Simulation summary

Pb2HgSeTe2 in No. 44
functional: HSE06
formation energy: -0.3 eV atom⁻¹

Mg3MoN4 in No. 31, biaxially strained by -0.75% in the (010) plane
functional: MS-B86bl
remark: doubtful
reciprocal of the direction-averaged inverse hole effective mass: 1.690 m0

W3MoSi2 in No. 42
functional: r²SCAN
DOS near E_F (about ±0.2 eV): 0.589 states/eV per atom

Ba2TlSbO6 in No. 123, P4/mmm ordered phase, 33% dissimilar pairs
functional: PBEsol
mean atomic volume: 15 Å3/atom

Ge2BiIn3Te8 in Pm
functional: r2SCAN+rVV10
avg. NN distance at the In site (6 neighbors): 3.011 Å

In2ZnN in No. 63, uniaxial [100] strain of +3%
functional: r²SCAN
largest In–ligand distance in the first coordination shell: 2.715 Å
strain averaged over the two transverse directions: -0.612 %

Y3RuSn3Ge2 in No. 189
functional: HSE06
formation energy: -0.7 eV atom⁻¹

Pd2Sn in No. 194
functional: WC
DOS near E_F (about ±0.2 eV): 0.430 states/eV per atom